First-principles data

[r2SCAN meta-GGA] yttrium vanadate (space group P4/nbm): ratio of bulk to shear moduli (K/G) = 2.40, longitudinal sound velocity = 7.01 km s⁻¹, sound velocity vT (shear mode) = 3.63 km s⁻¹, Debye-averaged speed of sound = 4.06 km s⁻¹, Debye temperature = 533 K, κph,min = 1.5 W/m-K
[r2SCAN meta-GGA] CaRhCuGe2 (calcium rhodium copper germanide) (space group I-4m2): bare intraband plasma frequency ħω_p = 5.07 eV, unscreened plasma energy (minimum over polarisation directions) = 5.02 eV, energy of the lowest-lying plasmon = 15.19 eV, localized surface plasmon resonance quality factor −ε1/ε2 at 633 nm = 0.70, solar energy absorption of an opaque layer = 40 %, visible light transmittance of a 10 nm film = 52 %